Computed values

the study of a defect (r²SCAN, against HSE06's band edges) run on o-zirconium(IV) nitride, yttrium substituting for zirconium finished: defect formation energy E_f (EF at midgap, most favorable chemical potentials) = 1.27 eV